First-principles data

formula	space group	case	functional	remark	result
ordered ZnSe0.25S0.75	P-43m, #215	substitutional silicon on the sulfur site, an ordered alloy, in the growth that favours it most, with chemical potentials relative to the elements of 0 eV for Si and -1.97 eV for S	r²SCAN with HSE06 band edges	not checked against measurements	defect formation energy E^f for a mid-gap Fermi level 2.59 eV
amorphous In-Ga-Zn oxide (In:Ga:Zn = 1:2:1)	-	O atom (bonded to 2 Ga and 1 Zn; 3.09 Å from the defect) at interstitial H (charge -1; as a hydroxyl; nearest metals Ga at 2.5 Å, Ga at 2.5 Å, Ga at 2.8 Å, In at 2.8 Å and In at 3.0 Å)	r2SCAN	not checked against measurements; a learned potential made the glass; it may ionize in a larger cell; metals trap two of the electrons, and in HSE06 such forms are almost never as stable as charge +1; includes a lasting rearrangement of the glass; without the cell's charged background, about 0.2 eV higher per unit of positive charge; with the core hole its sign may differ	initial-state contribution to the O 1s binding energy shift from the average over O atoms in the defect-free film -0.27 eV; initial-state ΔBE(O 1s) vs. the same atom without the defect 0.17 eV
bare β-Ga2O3(010)	-	ligand transfer O* + BF3 → O-BF2* + F*, which hands F to a top Ga atom (originally bonded to 3 O), 1.37 nm² cell	r²SCAN+rVV10	not checked against measurements; the surface is metastable, as it has a lower form	activation energy E_a, referenced to the adsorbed state 0.20 eV; relative energy of the transition state, with the separated reactants as zero -2.34 eV; reverse activation barrier, E_a,rev 0.48 eV
free-standing ZrO2 slab (parent phase: polar orthorhombic Pca21, orientation: (001), cation layers: 6)	-	polar axis c, 1×2 cell, with 2 × (OH⁻ added on the positive face and H⁺ added on the negative face), doped with 2 Gd for Zr and 1 O vacancy per 53 Å² cell, dopants in the outermost cation layer at the polarization's negative face	r²SCAN on r²SCAN+rVV10 geometries	the same calculation in r2SCAN+rVV10 missed its lab check; includes a lasting rearrangement of the host; the doped film is only metastable with the dopants in the middle; includes a rearrangement of a face with the dopants in the middle	seg. energy w.r.t. mid-slab (favorable if negative) -0.250 eV per Gd
Ru	P63/mmc	randomly placed Pd atoms on Ru sites, 12.0 per 100 lattice sites	PBEsol	-	Fermi-level DOS per atom 0.84 states/(eV atom)
rhombohedral lanthanum aluminium oxide	-	substitutional hafnium on the aluminum site adjacent to substitutional nitrogen on the oxygen site, charge +2, C1 symmetry, further mode above the host's phonon bands: the highest of 3, largest on an O with 1 Al, 1 Hf and 2 La as neighbours	r2SCAN	-	harmonic vibrational frequency 850 cm^-1
amorphous oxide with a metal composition of In:Ga:Zn = 2:3:1	-	O atom (bonded to 1 In, 2 Ga and 1 Zn; 3.63 Å from the defect) at an O vacancy (charge +2; the missing O was bonded to 1 In, 1 Ga and 1 Zn; nearest metals Zn at 2.3 Å, In at 2.4 Å, Ga at 2.6 Å, In at 3.0 Å and In at 3.2 Å)	r2SCAN	such values missed their lab check; a learned potential made the glass; includes a lasting rearrangement of the glass	NQCC C_Q for ¹⁷O 3.77 MHz; quadrupolar asymmetry parameter η_Q 0.42
SrO-terminated (001) surface of tetragonal SrTiO3, bare before adsorbing 2.5 HCl per nm²	-	removal of one surface atom as SrCl2(g), 1.21 nm² cell	r²SCAN+rVV10	not checked against measurements; an upper bound	E_removal (easiest site found, any ligands from the surface) 4.54 eV
otherwise hydrogen-covered diamond (111) surface	-	reaction BH2* → BH* + H* (decomposition of an adsorbed fragment; the group's H moves to a surface C atom that is two bonds from its site) at two neighbouring top atoms (C-BH2 and bare C), 0.88 nm² cell	HSE06-D3(BJ)//r²SCAN+rVV10 with a CCSD(T) cluster correction	r2SCAN+rVV10 missed its lab check on barriers	energy barrier 1.11 eV; activation energy of the backward reaction 1.09 eV
zinc-blende gallium monophosphide	-	substitutional sulfur on the phosphorus site adjacent to a hydrogen interstitial, in its lowest form at each charge	HSE06	not checked against measurements	P_min (q = 0), lowest principal value of the elastic dipole tensor P_ij (P > 0 for expansion) 2.6 eV; second-largest principal component of the elastic dipole tensor for charge state 0 (positive if the defect expands the lattice) 2.6 eV; P_1 in the 0 charge state (elastic dipole principal values ordered P_1 ≥ P_2 ≥ P_3, positive for dilatation of the crystal) 5.0 eV
clean (0001) face of α-phase Al2O3	-	gain peak (mostly the C-H stretch of CH3 bonded to Si) in the infrared difference spectrum (after less before, reacting groups only, field normal to the surface, 20 cm-1 line width) of the step SiMe3Cl → SiMe3* + Cl*, 1.4 nm² cell	r²SCAN+rVV10	not checked against measurements; other bonds also changed, which the equation doesn't show; the product may have lower forms	IR band strength gained per cell, quoted for a single line with the same peak height 21 km/mol
diamond cubic Si	Fd-3m	In on Si's site next to interstitial Ni, net spin 1 μB at charge 0 and 0 μB at charge -1, in a metastable form at charge -1	HSE06	from an extrapolated curve; such barriers missed their lab check, and real ones can be far lower	ΔE_b for hole capture, q = -1 (classical, from potential energy curves along the configuration coordinate) 1.81 eV
SiH2I2(a) → SiH2I(a) + I(a) on Si-terminated NbSi2(10-12) predosed to a coverage of 6.5 Br atoms/nm²	-	1.53 nm² cell	harmonic transition-state theory on RPBE//rev-vdW-DF2	the surface itself rearranges; the layer rearranges into a higher form than its reference, and a lower one may exist; the barrier may be too low, as DFT didn't follow the whole path	log10 of the site-normalized backward rate constant in s⁻¹ at unit coverages, 300 °C 0.9; log10 of the reactive sticking probability at 300 °C, assuming no blocking by the layer -30.0
amorphous oxide with a metal composition of In:Ga:Zn = 5:1:3	-	In atom (neighbours O at 2.07, 2.09, 2.11, 2.20 and 2.23 Å; nearest metal In at 3.21 Å; 5.32 Å from the defect) at an O vacancy holding one H (charge 0; as H on metal; the missing O was bonded to 2 In and 2 Zn; nearest metals Zn at 2.0 Å, In at 2.1 Å, In at 2.1 Å, Zn at 3.2 Å and Zn at 3.5 Å)	HSE06 on r²SCAN geometries	a learned potential made the glass; it may ionize in a larger cell; this form is never the stable one in HSE06	s contribution to the local spin moment in the PAW sphere 0.003 electrons; n_p↑ − n_p↓ within the atomic PAW sphere 0.001 electrons; local d spin magnetization in the PAW sphere 0.001 electrons
β-trisilicon tetranitride	-	substitutional boron on the silicon site adjacent to substitutional hafnium on the silicon site, charge -1, atom: B with 4 N at 1.52 to 1.77 Å, part of the defect	PBEsol ΔSCF on r²SCAN geometries	such values missed their lab check, which had only other elements	B 1s BE shift referenced to the boron-on-silicon defect with charge -1 -0.04 eV
C vacancy near the interface of SiO2 on the (1-100) face of 4H-SiC	-	0.2 Å into the 4H-SiC from interface 2, at a site bonded to 1 O + 3 Si	HSE06	one site in one model; the defect moves or rebonds away from this site	net spin moment, q = -1 1 Bohr magnetons; shortest distance between neighboring atoms across the vacancy, O-Si, charge state -1 1.70 Å; Hirshfeld spin moment of the Si atom carrying the most spin, charge state -1 0.25 Bohr magnetons
gaseous Fe(acac)3⁺	-	triplet, cation of: tris(acetylacetonato)iron	B2GP-PLYP-D3(BJ)//ωB97X-D3(BJ)	the quintet is spin-contaminated, so the true gap may differ much; a ground state's spin is unsure	electronic energy of the quintet relative to the triplet 0.15 eV
an extra Co atom in amorphous Y2Si2O7	-	charge +2, mean over cells	HSE06 on r²SCAN geometries	not checked against measurements; a learned potential made the glass; a lower path may be missing	migration barrier over 10 Å from the lowest-energy site 2.48 eV
otherwise clean, siloxane-terminated (0001) surface of α-quartz SiO2 at an adsorbed HBr coverage of 2.8 nm⁻²	-	1.44 nm² cell	HSE06//r²SCAN+rVV10	a rebuilt layer, which a real surface needn't reach	E_LUMO − E_vac for the upper half of the slab -1.71 eV
amorphous Sc2O3	-	reaction Sc-O + HF → Sc-F + H-O of one molecule with one Sc-O bond, at one 2.03 Å bond picked as typical, with the attacked Sc bonded to 6 O, and the leaving O to 4 Sc at angles of 92°, 98° and 119° to the bond, in the product	r²SCAN+rVV10	a learned potential made the glass; other bonds change too; the molecule falls apart with no barrier; the attacked bond doesn't fully break	interatomic distance from the attacked Sc center to the leaving-group O 2.11 Å; Sc···F separation of the attacked centre and the guest molecule's F 2.41 Å; separation of the migrating hydrogen from the molecule-derived fluorine 2.56 Å; O···H distance (leaving atom to transferred atom) 1.05 Å
monoclinic HfO2(001) hydroxylated to 7.6 bridged OH groups/nm²	-	surface O atom (bonded to 2 Hf, and to Mg of the adsorbate; 0.7 Å below the adsorbate-free surface's top heavy atom; one of 2 alike) beside the adsorbed product of the step O-H* + MgCp2 → O-Mg(C5H5)* + CpH, coverage 0.95 per nm²	r²SCAN on r²SCAN+rVV10 geometries	the product may have lower forms	Bader atomic charge q(O) in the electronic ground state -1.38 e; QTAIM charge of O in the presence of the core hole, including the hole's charge -0.82 e; max–min spread in initial-state O 1s chemical shifts among like atoms 0.25 eV
zincite (zinc monoxide)	-	substitutional manganese on the zinc site, charge 0, spin 5/2, about C3v symmetry, nucleus: Zn with 4 O at 1.97 to 1.98 Å, 3.23 Å from the atom with the most spin, mean of 9 alike	DD-PBE0 on HSE06 geometries	-	⁶⁷Zn electric quadrupole coupling e²qQ/h 2.07 MHz; net spin within the atom's Voronoi cell 0.004 electrons
IrO2	P42/mnm	Sc on Ir's site	r2SCAN	-	partial charge on scandium from Bader analysis 2.13 e; atomic magnetic moment of scandium 0 Bohr magnetons; defect relaxation volume 3.6 Å3; d_min(Sc-O) 2.03 Å
CH2OH* on Cl-precovered Ir(111), 7.8 Cl nm⁻²	-	1.03 nm² cell	rev-vdW-DF2	the layer rearranges into a higher form than its reference, and a lower one may exist; the search may have missed a lower arrangement of the layer	Bader net charge Q_ads -0.02 e; work function shift upon adsorption -0.24 eV; largest harmonic frequency of the adsorbed species 3066 cm^-1
bare Al(111)	-	ordered monolayer of the phosphonic acid C6H7O3P (R-PO(OH)2 → RPO3* + H2, R = phenyl), 4.15 molecules per nm², 2 per cell	rev-vdW-DF2	not checked against measurements; a thicker slab binds a little more weakly	grafting energy per molecule from the vapour onto the ungrafted surface (favourable when negative) -3.54 eV; ΔE_rxn per unit area (vs uncoated surface + gas, negative if exothermic) -14.7 eV/nm²
clean (001) surface of Si0.5Ge0.5, 2×1-reconstructed	-	band of the symmetric Si-H stretch of SiH2 bonded to two Si (one mode per cell) at the reacting site after the step Si2H6(g) → Si2H5* + H* (at the two atoms of one dimer (bare Si and bare Si)), 2.5 nm² cell	r²SCAN+rVV10	not checked against measurements; the product may have lower forms	surface-normal component of the infrared intensity per cell 19 km/mol
single Si atom on free-standing 1L h-BN with a single B vacancy rimmed by 3 substitutional O atoms	-	-	r²SCAN+rVV10	r2SCAN+rVV10 missed the one such barrier measured; bonds of the sheet break open	saddle-point energy for passage through the sheet relative to the isolated atom 1.35 eV; transition-state energy for passing through, relative to an adatom on the pristine sheet 2.09 eV
the aqueous cleavage of the Si-O bond of Si(OSiH3)3-OH (a cluster model of SiO2) by water (helped by NH4⁺)	-	3 further explicit waters, etchant at 1 mol/L, associative path	LC-ωPBE-D3(BJ)/SMD//B3LYP-D4	this method missed its lab check; in ωB97M-V/SMD it lies below a neighboring minimum, so is no barrier from that side	Gibbs free energy of TS2 (Si–O bond cleavage with H transfer) relative to the separated reactants at 25 °C 81.6 kJ/mol
gaseous SnMe3(SiH3)	-	name: trimethyl(silyl)tin	G0W0@ωB97X-D3(BJ)//ωB97X-D3(BJ)	-	ionization energy of occupied level 1, counted from the highest, degenerate levels grouped 9.5 eV
Mo3Al	Pm-3n, #223	substitutional beryllium on the molybdenum site	optB86b-vdW on r²SCAN geometries	not checked against measurements	heat of solution of beryllium (references: bulk Be and bulk Mo) 1.67 eV
In-Zn-O in the amorphous phase (In:Zn at. ratio 1:2)	-	Zn atom (bonded to 4 O; 3.44 Å from the defect) at interstitial H (charge -1; as a hydroxyl; nearest metals Zn at 2.3 Å, Zn at 2.4 Å, In at 2.8 Å, Zn at 3.0 Å and In at 3.0 Å)	LAK on r²SCAN geometries	such values missed their lab check; a learned potential made the glass; it may ionize in a larger cell; metals trap two of the electrons, and in HSE06 such forms are almost never as stable as charge +1	⁶⁷Zn quadrupolar coupling constant C_Q 23.7 MHz
hexagonal lanthanum sesquioxide	P-3m1, #164	substitutional nitrogen on the oxygen site adjacent to substitutional zirconium on the lanthanum site, charge +3, spin 1/2, on the O site with 4 La at a mean 2.39 Å, about C1 symmetry, nucleus: Zr with 5 O at 2.08 to 2.17 Å and 1 N at 2.25 Å, part of the defect, 2.25 Å from the atom with the most spin	HSE06	the isotropic part lacks core polarization	⁹¹Zr dipolar hyperfine term T (A∥ = a_iso + 2T) -1.72 MHz